compound; symmetry; case; method; remark; result
CCCHCHCC* → CCHCHCC* + C* on Al/Ni-terminated NiAl(110); -; -; harmonic transition-state theory on RPBE//rev-vdW-DF2; -; "200 °C forward rate constant, log10(k/s⁻¹) -7.3; 300 °C forward rate constant, log10(k/s⁻¹) -3.8; 400 °C forward rate constant, log10(k/s⁻¹) -1.4; lg(k_rev/s⁻¹) at 300 °C, site-normalised, unit coverages 1.4"
additional O atom in a-Al60Ti40; -; mean of the supercells, without zero-point correction; DFT (r2SCAN); "not checked against measurements; for H in metallic glasses such barriers are mostly above the measured ones; a learned potential made the glass"; "permeation activation energy EP per atom relative to O2 gas in its triplet state -3.09 eV; activation energy for diffusion Qd 1.81 eV"
lanthanum-doped HfO2 in the polar Pca2_1 phase, La on 12.5% of cation sites with compensating V_O on 3.12% of O sites; -; ε_biax = 0%, (001) film, one Hf28La4O62 SQS, monodomain, axes: 1 long, 3 along P (P = 0 in fluorite); r2SCAN+rVV10; not checked against measurements; "elastic stiffness C44 78 GPa; elastic stiffness C55 66 GPa; elastic stiffness C66 86 GPa"
an O vacancy with added 2 H near the interface of amorphous Al2O3 on bixbyite In2O3(001); -; 0.1 Å into the amorphous Al2O3 from interface 1; HISS; "one site in one model; one charge is only metastable; the passivant doesn't stay bonded at the defect; its depth differs with its charge; the same calculation in HSE06 missed its lab check"; "ε(+2/+1) above EV of bixbyite In2O3 6.83 eV; ε(+2/0) above EV of bixbyite In2O3 4.21 eV"
bare Mo(110) surface; -; "reaction MoO2(acac)2 → MoO2(acac)2* (between the inhibitors; MoO2(acac)2 = bis(acetylacetonato)dioxomolybdenum) at a full inhibitor layer of bis(dimethylamino)dimethylsilane (bound by SiMe2(NMe2)2 → SiC6H17N2* + ½ H2; 2.0 per nm²), 1.54 nm² periodic slab model"; optB88-vdW//r2SCAN+rVV10; "not checked against measurements; the inhibitors move aside, over an unknown barrier; the top may be a constrained point on the way into the layer"; transition-state energy relative to the separated reactants -0.01 eV
O at the fcc Ir Σ7 (321)[-111] symmetric tilt GB; -; areal solute density 1/0.83 nm⁻²; DFT-PBEsol; only its sign in r2SCAN was checked against measurements; change in Griffith work of interfacial separation per solute atom (Rice-Wang, negative if embrittling), solute at the energetically preferred site on either fracture surface -3.38 eV
RuSi (ruthenium monosilicide); Pm-3m; Si lattice sites left vacant at random, Si-site fraction 12%, overall site fraction 6.1/100; DFT-PBEsol; -; "r.m.s. atomic displacement √⟨u²⟩ relative to the lattice sites 0.07 Å; largest principal strain against the perfect crystal at equal volume (in any cell, uncertain by up to 2 points) 0.2 %"
a-Al2O3 (7.2 OH/nm²); -; methanethiol adsorbed, 1.11 nm² periodic slab model; rev-vdW-DF2//r2SCAN+rVV10; "not checked against measurements; one patch of a glass that a learned potential made; the slab has a lower form"; energy of molecular adsorption, with negative values meaning bound -0.73 eV
a-Ta2O5 (4.7 OH/nm²); -; "reaction HfCp(OMe)3 → HfC8H14O3(H)* (in which the surface's O-H bond parts, with what it took from the surface in brackets; HfCp(OMe)3 = (cyclopentadienyl)trimethoxohafnium), 1.27 nm² periodic slab model"; ωB97M-V//r2SCAN+rVV10; "not checked against measurements; one patch of a glass that a learned potential made; the slab has a lower form"; reaction energy to the adsorbed products, relative to the separated reactants -2.40 eV
isolated neutral Cd–Sb diatomic system; -; collision: head-on, energy: CM frame, electronic state: lowest found; scalar-relativistic ωB97M-V; not checked against measurements; "distance of closest approach at 1 eV 2.293 Å; distance of closest approach at 3 eV 2.060 Å; distance of closest approach at 10 eV 1.786 Å; distance of closest approach at 30 eV 1.521 Å; distance of closest approach at 100 eV 1.237 Å; distance of closest approach at 300 eV 0.988 Å"
Si (silicon); Fd-3m; silicon recoil atom, 144-atom cell, T = 0 K, struck atom bound to 4 Si atoms, initial momentum tilted about 3° from [221] and 19° from the direction of a bonding partner, Si atom 2.2 Å forward along the recoil axis at a lateral offset of 0.8 Å; r2SCAN molecular dynamics; -; maximum PKA displacement at a recoil energy of 17.2 eV 2.50 Å
the gas-phase ion-pair formation e⁻ + NbCl3 → NbCl2⁺ + Cl⁻ + e⁻; -; -; CCSD(T)//ωB97X-D3(BJ); not checked against measurements; thermochemical threshold Eth(0 K) 8.86 eV